Computed values

Tc on Si's site in α-quartz SiO2 (P3221) (charge +1, spin 1, about C2 symmetry, nucleus: Tc with 4 O at 1.80 Å, part of the defect and with the most spin) was studied in HSE (remark: transition-metal guests' couplings missed their lab check; the orbital term is left out, and may be large), where its ⁹⁹Tc dipolar hyperfine constant b (A∥ = a + 2b) equals -7.82 MHz.